First-principles data

formula	space group	system	method	remark	result
reaction WOCl₄(g) + 2 H₂(g) → W(s) + 1/2 O₂(g) + 4 HCl(g)	-	-	ωB97M-V with measured sublimation enthalpies	this method missed its lab check	reaction enthalpy ΔH at T = 298 K 2.57 eV
ScAl	Pm-3m	K migration by the vacancy mechanism, on Al's site, paired with a vacancy of Al	optB86b-vdW on r²SCAN geometries	not checked against measurements; the whole cell distorts, so it may depend on the cell's size; activation energies built on it missed their lab check	barrier to long-range 3D migration 2.57 eV; highest saddle-point energy for solute jumps, relative to the most stable solute–vacancy pair 2.57 eV
ordered AlSb₀.₅As₀.₅	P4̄m2	substitutional Hf impurity at the Al site (Hf_Al), an ordered alloy	DD-RSH-CAM	a further charge may be stable; this method missed its lab check	q_max (stable charge states) 1 e; lower end of the stable charge-state range 0.00 e
wurtzite Al₀.₆₇Sc₀.₃₃N(0001) film sandwiched between Ti-terminated TiN(111) electrodes under short-circuit conditions	-	8 cation planes thick, ordered alloy with zigzag chains of the rarer cation, rock-salt TiN strained to fit the film, single domain, with Si in place of all the outermost cations at its top interface, polarized away from the top interface	LDA on r²SCAN+rVV10 geometries	not checked against measurements; the electrode is strained by up to 5.6%; an interface reacted; carriers spilled into the film in r2SCAN+rVV10, so barriers and fields reflect a pinned band edge, not the interface	change in electron barrier height at the top interface relative to the stoichiometric interface -1.00 eV
diamond cubic elemental silicon	-	F interstitial defect next to an O interstitial defect (Fᵢ–Oᵢ), net spin 0 μB at charge +1 and 1 μB at charge 0	HISS	one charge is never the lowest (negative U)	total mass-weighted distortion ΔQ (+1/0) 2.88 amu^½ Å; largest atom displacement on changing charge state, +1/0 0.43 Å
Si-rich a-SiN:H with 13 at.% H (Si₅₂N₅₆H₁₆ model)	-	reaction Si-N + HBr → Si-Br + H-N of one molecule with one Si-N bond, at one 1.74 Å bond picked for a low transition state and for a low product, with the attacked Si bonded to 2 N and 2 Si, and the leaving N to 1 H and 2 Si at angles of 113° and 138° to the bond	PBE0-D3(BJ) on r²SCAN+rVV10 geometries	barely checked against measurements; the glass is a bond-switching model; probably about 0.2 eV too low, to judge by coupled cluster on molecules; the attacked bond doesn't fully break	E_TS (vs. free gas + empty glass) -0.22 eV; barrier height from the molecule's lowest-energy configuration adjacent to the bond 0.20 eV
4H-SiC	P63mc	Cl on C's site next to vanadium (V, which isn't a vacancy) on Si's site, 4H polytype, charge +1, spin 3/2, on the quasi-cubic site of C and the quasi-cubic site of Si, about Cs symmetry, nucleus: Si with 4 C at 1.85 to 1.93 Å, 2.7 Å from the atom with the most spin, mean of 2 alike	hybrid DFT (HSE06)	the isotropic part lacks core polarization	isotropic ²⁹Si hyperfine parameter A_iso -12.1 MHz; axial spin-dipolar term b of the ²⁹Si A-tensor (A∥ = a_iso + 2b) -0.57 MHz
isolated slab of 10 cation layers cleaved from bulk α-Ga₂O₃ (corundum, R3̄c) along the (112̄0) plane	-	indexed on a 5.0 × 5.0 × 13.4 Å cell, bare	one-shot HSE06 on r²SCAN+rVV10 orbitals and geometries	not checked against measurements	γ_surf (mean of both faces) 1.42 J/m^2; energy referenced to β-phase (C2/m) bulk 244.4 meV per cation; ΔE_bulk of the parent phase relative to β (C2/m) 72.4 meV per cation
HF-exposed hydroxylated m-ZrO₂(001) (starting surface 7.5 bridging OH/nm², HF uptake 0.9 per nm²)	-	reaction HF(g) → HF(surface, split or whole), 1.07 nm² cell	RPBE//r²SCAN+rVV10	not checked against measurements	coverage-averaged reaction energy, 0 → this coverage -0.85 eV
aqueous conversion of [WO(C3H2O4)(OH)(H2O)2] (distorted octahedral, doublet, ligand bound by 2 carboxyl O) to [WO(C3H2O4)(OH)(H2O)] (trigonal bipyramidal, doublet, ligand bound by 2 carboxyl O)	-	balanced by liquid water; ligand, in any protonation state: malonate	r²SCAN-D4/SMD//B3LYP-D4 with no outer waters	not checked against measurements	ΔG° at 25 °C 17.4 kJ/mol
amorphous ZrSiO₄ with one added Rh atom	-	Fermi level at mid-gap	r²SCAN+rVV10 on r²SCAN geometries	not checked against measurements; a learned potential made the glass	thermodynamically stable charge state 1 e
wurtzite gallium(III) nitride	-	substitutional Fe impurity at the Ga site next to a substitutional Sn impurity at the Ga site (Fe_Ga–Sn_Ga), charge +1, spin 5/2, about Cs symmetry, nucleus: Ga with 4 N at 1.92 to 1.97 Å, 3.23 Å from the atom with the most spin, mean of 2 alike	DD-PBE0 on HSE06 geometries	-	spin density integrated over the atom's Voronoi cell 0.011 electrons
amorphous form of ZrF₄	-	ligand transfer F* + AlCl(CH3)2 → Cl* + AlF(CH3)2, which hands Cl to a top Zr atom (originally bonded to 6 F), 1.39 nm² cell	rev-vdW-DF2//r²SCAN+rVV10	r2SCAN+rVV10 missed its lab check on barriers; a higher saddle may lie on the way; a lower path may exist; a more strongly bound state lies off this path; one site of one small amorphous model	effective barrier including desorption, defined as the largest rise from any state to a later state 1.32 eV
niobium subnitride (Nb₂N)	P3̄1m	Mn diffusion via vacancies, on Nb's site, paired with a vacancy of Nb	RPBE on r²SCAN geometries	not checked against measurements	vacancy–solute binding energy, positive for attraction 0.22 eV
amorphous mixed oxide of indium, gallium and zinc in the atomic proportions 1:3:6	-	O atom (bonded to 1 Ga and 2 Zn; 2.68 Å from the defect) at an O vacancy holding one H (charge -1; as H on metal; the missing O was bonded to 4 Zn; nearest metals Zn at 1.6 Å, Zn at 1.8 Å, Zn at 1.8 Å, Zn at 2.3 Å and Zn at 3.1 Å)	DFT (r2SCAN)	not checked against measurements; a learned potential made the glass; metals trap two of the electrons, and in HSE06 such forms are almost never as stable as charge +1; without the cell's charged background, about 0.2 eV higher per unit of positive charge; with the core hole its sign may differ	initial-state O 1s binding energy relative to the average for oxygen in the defect-free film -0.46 eV; initial-state O 1s core-level binding energy shift relative to the same atom in the defect-free structure -0.21 eV
gaseous AlH2(AsH3)	-	name: (arsine)dihydridoaluminium	binary-encounter-Bethe (BEB) theory on G0W0 levels//ωB97X-D3(BJ)	not checked against measurements	total electron-impact ionization cross section at 50 eV 10.4 Å²; total electron-impact ionization cross section at 70 eV 10.1 Å²; total electron-impact ionization cross section at 100 eV 9.10 Å²; total electron-impact ionization cross section at 200 eV 6.48 Å²; total electron-impact ionization cross section at 500 eV 3.50 Å²; total electron-impact ionization cross section at 1000 eV 2.05 Å²
gaseous WBr4	-	name: tungsten tetrabromide	binary-encounter-Bethe (BEB) theory on G0W0 levels//ωB97X-D3(BJ)	not checked against measurements	total electron-impact ionization cross section at 70 eV 22.2 Å²; total electron-impact ionization cross section at 100 eV 20.8 Å²; total electron-impact ionization cross section at 200 eV 15.6 Å²; total electron-impact ionization cross section at 500 eV 8.77 Å²; total electron-impact ionization cross section at 1000 eV 5.22 Å²
polar orthorhombic (Pca21) HfO2 with Eu on 6.25% of the cation sites and compensating vacancies on 1.56% of the O sites	-	stress-free, one quasi-random Hf30Eu2O63 cell, uniform polarization reversal with oxygen crossing the cation planes, through Pbcm	HSE06 on r²SCAN+rVV10 geometries	not checked against measurements	ferroelectric switching energy barrier 186.1 meV per formula unit
clean Rh(111)	-	band of the twist of NH2 bonded to N and Rh (mixed with the rock of NH2 bonded to N and Rh; one mode per cell) at the reacting site after the step N2H4 → NHNH2* + H* (N2H4 dissociates at a bond to H), 1.0 nm² cell	DFT (PBEsol)	such values missed their lab check in r2SCAN+rVV10; the product may have lower forms	harmonic frequency 1178 cm⁻¹
atomic Cu on the Al-terminated (001) facet of θ-CuAl₂ pre-dosed with 19.2 H per nm²	-	1.46 nm² cell	rev-vdW-DF2	this method missed its lab check on clean surfaces; the surface itself rearranges	change in adsorption energy relative to the clean surface (positive = weaker binding) -0.60 eV
non-crystalline In-Ga oxide of metal composition In:Ga = 1:2	-	O atom (bonded to 1 In and 2 Ga; 3.96 Å from the defect) at an O vacancy holding one H (charge +1; as H on metal; the missing O was bonded to 2 In and 2 Ga; nearest metals Ga at 1.9 Å, In at 2.1 Å, In at 2.3 Å, Ga at 2.5 Å and Ga at 3.7 Å)	LAK on r²SCAN geometries	such values missed their lab check; a learned potential made the glass; the structure isn't a minimum in HSE06	C_Q(¹⁷O) 3.91 MHz
clean Al(111)	-	C atom (in C2H6N; bonded to 3 H and N; one of 2 alike) of the adsorbed product of the step Hf(NMe2)4 → Hf(NMe2)3* + NMe2*, coverage 0.91 per nm²	PBEsol ΔSCF on r²SCAN+rVV10 geometries	not checked against measurements; the product may have lower forms	core-level C 1s binding-energy shift (relative to C bonded to 3 H and N in gaseous Hf(NMe2)4, a mean over 8 such atoms, after adding the adsorbate-free surface's work function) -1.19 eV
β-Si₃N₄(0001) terminated with 6.0 NH₂ and 6.0 NH groups per nm²	-	reaction N-SiH(NMe2)2* + N → N-Si(NMe2)2* + NH (hydrogen abstraction by a radical; following N-H* + SiH(NMe2)3 → N-SiH(NMe2)2* + HNMe2; the grafted Si is bonded to one NH of the surface), 1.50 nm² cell	r²SCAN+rVV10	-	zero-point vibrational energy (ZPVE) correction to the barrier from the adsorbed state -0.12 eV; zero-point energy correction to the transition-state energy relative to the separated reactants -0.11 eV; ΔZPE (separated reactants → separated products) -0.05 eV
single Ar atom inserted into amorphous Ti₃₅Al₁₅N₅₀	-	in one cell, at the highest saddle of the easiest endless path, with nearby atoms Ti 2.41, Ti 2.49, Ti 2.60, N 2.64, N 2.66, Ti 2.66, N 2.72, N 2.76, Ti 2.84 Å away, without zero-point energy	PBEsol on rescaled r²SCAN geometries	not checked against measurements; an unconverged hop may be higher; for H in metallic glasses such barriers are mostly above the measured ones; a learned potential made the glass	permeation activation energy E_perm per argon atom, from the gas phase 6.71 eV
*Ru(CO)₅ → *Ru(CO)₄ + *CO on Ru(0001) (CO precoverage 7.5 nm⁻²)	-	1.59 nm² cell	harmonic transition-state theory on rev-vdW-DF2	this method missed its lab check on clean surfaces' barriers; a ligand is bound by another atom than usual; an adsorbed state may be short-lived; the saddle has no imaginary mode on a rigid slab; may be too fast, as any rise to the separated fragments isn't counted	log10(k_f/s⁻¹) at 200 °C 10.1; log10(k_f/s⁻¹) at 300 °C 10.8; log10(k_f/s⁻¹) at 400 °C 11.2
short-circuited Pt(001)/PbTiO₃(001)/Pt(001) capacitor with a tetragonal P4mm film	-	17 cation planes thick, ending in PbO, fcc Pt strained to fit the film, abrupt single-domain model, with Ba in place of all the outermost cations at its top interface	LDA on r²SCAN+rVV10 geometries	not checked against measurements; carriers spilled into the film in r2SCAN+rVV10, so barriers and fields reflect a pinned band edge, not the interface; such voltages were far off in lab checks, mostly with the wrong sign	built-in bias from the top-minus-bottom electron barrier difference at zero electric displacement -0.38 V
HfO2	Pca21	Si on Hf's site next to interstitial O, charge -1, spin 1/2, about C1 symmetry, nucleus: O with 1 Si at 1.77 Å and 2 Hf at 2.15 to 2.34 Å, 2.48 Å from the atom with the most spin	r²SCAN on HSE06 geometries	this charge is never the stable one; the electron may be partly the host's own; in a test radical the isotropic part was over 25% off the all-electron value	a_iso(¹⁷O) -14.3 MHz; anisotropic ¹⁷O hyperfine coupling constant b (A∥ = a + 2b) -7.01 MHz
layered hexagonal (held flat) AlN with Mg on 12.5% of the cation sites and Zr on 12.5% of the cation sites, with the dopants filling adjacent basal planes in turn	-	stress-free, Al36Mg6Zr6N48 cell	r²SCAN+rVV10	-	effective coordination number (ECN) of Mg 4.3; average bond length of Mg 2.001 Å; effective coordination number (ECN) of Al 4.7; average bond length of Al 1.990 Å; effective coordination number (ECN) of Zr 4.6; average bond length of Zr 2.048 Å
reaction Al(N(CH3)2)(MeCp)* → Al(N(CH3)2)* + (MeCp)* on Al-terminated D023-ZrAl3(110)	-	-	harmonic transition-state theory on optB88-vdW//rev-vdW-DF2	the same calculation in rev-vdW-DF2 missed its lab check on barriers	log10(k_f/s⁻¹) at 200 °C 6.4; log10(k_f/s⁻¹) at 300 °C 7.5; log10(k_f/s⁻¹) at 400 °C 8.3; 300 °C reverse rate constant per site at unit coverages, log10(k/s⁻¹) 11.0
low quartz (silicon dioxide)	-	substitutional As impurity at the Si site next to a substitutional Mg impurity at the Si site (As_Si–Mg_Si), in its lowest form at each charge	hybrid DFT (HSE06)	the supercell may bias an open shell's anisotropy; not checked against measurements	lowest eigenvalue of the elastic dipole tensor in charge state 0 (positive for lattice expansion) -3.1 eV; intermediate principal elastic dipole component, charge 0 (sign convention: positive = expansive) 2.8 eV; maximum eigenvalue of the elastic dipole tensor P_ij for q = 0 (positive = expansive) 12.6 eV
the transition state of the gas-phase oxidative addition Mo(EtCp)2 + CH4 → MoH(EtCp)2(CH3)	-	triplet path	ωB97X-D3(BJ)	-	breaking C–H bond length 1.42 Å; C–H Mayer BO (bond being broken) 0.38; length of the developing molybdenum–carbon bond 2.27 Å; Mayer bond order (MBO) of the Mo–C bond being formed 0.67; length of the developing molybdenum–hydrogen bond 1.69 Å; Mayer bond order (MBO) of the Mo–H bond being formed 0.57
amorphous mixed oxide of indium, gallium and zinc in the atomic proportions 4:1:1	-	In atom (with a share of the trapped electrons; neighbours O at 2.15, 2.16, 2.21, 2.21 and 2.32 Å; nearest metal In at 2.96 Å; 2.12 Å from the defect) at an O vacancy (charge 0; the missing O was bonded to 4 In; nearest metals In at 1.8 Å, In at 2.1 Å, In at 2.2 Å, In at 2.8 Å and In at 3.5 Å)	DFT (r2SCAN)	such values missed their lab check, which had only other elements; a learned potential made the glass; includes a lasting rearrangement of the glass	¹¹⁵In NQCC (C_Q) -204 MHz; asymmetry η_Q of the quadrupole coupling tensor 0.25